Computed values

1. trigonal Zr3Pt2NiSi3 (zirconium platinum nickel silicide) (P3m1): PBEsol E_form -1.0 eV/atom